Calculated properties

Compound & Symmetry & System & Functional & Remark & Result \\
\hline
InGaAs2 & Amm2 & Sn substituting for As (next to 1 As and 5 In), 1 in 24 & optPBE-vdW & - & mean density of states in a window of roughly ±0.4 eV centred on E_F 0.332 states/eV per atom \\
IrPd2Sn4 & R-3m & (10-11) surface, 10.8 Å film & HSE12 & doubtful: it includes the strain energy of another functional's geometry & specific surface energy 0.94 J m⁻² \\